Simulation summary

Crystal	Symmetry	Case	Theory	Remark	Result
yttrium scandium iron oxide (Y₅ScFe₂O₂)	No. 38	-	SOGGA	doubtful: the run may have ended in a false, metastable or unconverged electronic or spin state	magnetic moment 0.01 μ_B/atom
Zr3Ir2Si4	C2/m	-	r2SCAN-L	-	formation enthalpy -0.85 eV per atom
lead nickel bismuth fluoride (PbNiBiF)	No. 129	uniaxial [001] strain of +0.75%	DFT (PBEsol)	-	mean lateral strain ε_lat -0.351 %
W2CoAl3	R-3m	-	LAK	-	density of electronic states g(E) within roughly 0.2 eV on either side of the Fermi level 0.273 states/eV per atom
barium lead telluride (BaPb₂Te₃)	No. 164	(0001) plane strained biaxially by -0.5%	MACE-MPA-0 (machine-learned potential)	-	energy relative to the unstrained structure 0.312 meV atom⁻¹; half-trace of the in-plane stress tensor (compression negative) -0.264 GPa
rutile VO2	P42/mnm	-	DFT (PBEsol)	-	density of electronic states g(E) within roughly 0.2 eV on either side of the Fermi level 0.503 states/eV per atom; electron spin polarization in an energy window around E_F 82.89 %; highest spin moment of any atom 1.015 μB
cesium indium vanadium chloride (CsInVCl₆)	No. 149	90° spiral magnetic order	DFT (PBEsol)	-	magnetic moment 0.00 μ_B/atom
C₁₃H₁₀N₄O₅	No. 5	at a pressure of 2 GPa	HISS	-	theoretical direct gap E_g,dir 3.129 eV